{"formula": "adsorbed SiH(CH3)3 on Mo(110) with preadsorbed Si at 10.7 atoms/nm²", "case": "periodic surface cell of 1.12 square nanometres", "xc": "rev-vdW-DF2", "remark": "this method missed its lab check on clean surfaces", "adsorption energy E_ads (negative = bound) [eV]": -0.47}
{"formula": "dicobalt hexacarbonyl tert-butylacetylene adsorbed on hydroxylated rutile SnO2(110), with 4.7 terminal OH and 4.7 bridging OH per nm²", "case": "associative (non-dissociative) adsorption at 0.78 nm⁻²", "xc": "ωB97M-V//r2SCAN+rVV10", "remark": "not checked against measurements; depends on the slab's thickness", "adsorption energy (negative if bound) [eV]": -0.99}
{"formula": "SiH2Cl2 adsorbed on Ni/Si-terminated NiSi(111) precovered with 8.6 CO per nm²", "case": "1.16 nm² cell", "xc": "optB88-vdW//rev-vdW-DF2", "remark": "the same calculation in rev-vdW-DF2 missed its lab check on clean surfaces; the surface itself rearranges", "adsorption energy E_ads (negative = bound) [eV]": -0.54, "change in adsorption energy relative to the clean surface (positive = weaker binding) [eV]": -0.05}
{"formula": "MoI4 on Si-terminated tetragonal MoSi2(112) with 19.4 preadsorbed Mo atoms per nm²", "case": "periodic surface cell of 1.24 square nanometres", "xc": "RPBE//rev-vdW-DF2", "remark": "the same calculation in rev-vdW-DF2 missed its lab check on clean surfaces; the surface itself rearranges; the layer rearranges into a lower form than its reference; an adsorbed state may be short-lived; it may split as it lands", "adsorption energy E_ads (negative = bound) [eV]": -6.44}
{"formula": "adsorbed SiH3CH3 on iPr-amd-precovered (1.3 nm⁻²) Co/Si-terminated CoSi(100)", "case": "1.56 nm² cell, iPr-amd: N,N'-diisopropylacetamidinate", "xc": "optB88-vdW//rev-vdW-DF2", "remark": "the same calculation in rev-vdW-DF2 missed its lab check on clean surfaces; it may split as it lands", "adsorption energy E_ads (negative = bound) [eV]": -1.07}
{"formula": "CO on clean GaSb(110)", "case": "associative (non-dissociative) adsorption at 0.63 nm⁻²", "xc": "r2SCAN+rVV10", "remark": "this method missed its lab check", "adsorption energy (negative if bound) [eV]": -0.52}
{"formula": "AlCl3 adsorbed on Al/Ni-terminated NiAl(110) precovered with 3.0 (EtCp) per nm²", "case": "1.64 nm² cell", "xc": "RPBE//rev-vdW-DF2", "remark": "the same calculation in rev-vdW-DF2 missed its lab check on clean surfaces", "adsorption energy E_ads (negative = bound) [eV]": -0.16}
{"formula": "AlEt3 adsorbed on fluorinated rutile TiO2(110), with 5.2 terminal F and 5.2 bridging F per nm²", "case": "associative (non-dissociative) adsorption at 0.87 nm⁻²", "xc": "RPBE-D3//r2SCAN+rVV10", "remark": "not checked against measurements; the gap nearly closes, so it's sensitive to the cell and method; depends on the slab's thickness; counts from the monomer, though the vapour can be largely dimers; the surface is metastable, as it has a lower form; at best metastable, as a reacted form is lower in r2SCAN+rVV10", "adsorption energy (negative if bound) [eV]": -0.78}